| Compound | Space group | System | Theory | Remark | Result |
|---|---|---|---|---|---|
| CdMg3Zn2O6 | P1, no. 1 | - | DFT (LDA) | - | electron effective mass 0.26 m_e |
| Janus SnSSe | - | freestanding sheet, 4 layers | PBE+D3(BJ) | doubtful | ionization potential 6.36 eV |
| RuNiGe2 | P21 | (001) surface, 14.2 Å film | DFT-PBEsol | - | density of states within about 0.2 eV of the Fermi level 0.536 states/eV per atom |
| SnSi2 | I-4m2, no. 119 | Al-on-Sn substitution (Al_{Sn}), 1 in 10 | DFT-r2SCAN | - | substitution energy 0.26 eV |